{"formula": "Ta₄N₅", "sg": "I4/m, #87", "case": "(001) facet, 4.3 Å slab", "xc": "PBEsol", "mean nearest-neighbour (NN) spacing [angstrom]": 2.096, "separation of the film's two opposite outermost atomic planes [angstrom]": 2.616, "closest atom–atom distance [angstrom]": 2.082}
{"formula": "fluorite-type NiSi₂", "case": "(110) facet, 7.6 Å slab", "xc": "r2SCAN", "work function Φ [eV]": 4.62, "measured": "NiSi2 (Fm-3m): work function = 5.03 eV"}
{"formula": "ScAlO₃", "sg": "R32, #155", "case": "Pb substitutional on Al (Pb_Al), 1 out of 8", "xc": "PET-OMat-S (machine-learned potential)", "substitutional energy [eV]": 6.48}
{"formula": "Cu₂HfP₂", "sg": "P-3m1, #164", "case": "neutral Hf vacancy defect (Vac_Hf), supercell of 30 atoms", "xc": "WC", "density of electronic states g(E) within roughly 0.4 eV on either side of the Fermi level [states/eV per atom]": 0.322}
{"formula": "PbSi2C3", "sg": "P63mc", "case": "neutral Si-on-Pb antisite, 36-atom cell, from the pure elements", "xc": "TPSS", "remark": "doubtful: it includes the strain energy of another functional's geometry", "formation energy E_f [eV]": -5.17}
{"formula": "NbAsP", "sg": "C2/m, #12", "case": "(100) facet, 8.0 Å slab", "xc": "MACE-MPA-0 (machine-learned potential)", "surface formation energy [J m-2]": 1.39}
{"formula": "delta-HfN", "case": "neutral C interstitial (Cᵢ), supercell of 32 atoms", "xc": "PBE", "density of electronic states g(E) within roughly 0.4 eV on either side of the Fermi level [states/eV per atom]": 0.278}
{"formula": "tetragonal SrTiO₃", "case": "(100) facet, 8.3 Å slab", "xc": "PBE", "surface formation energy [J m-2]": 0.94}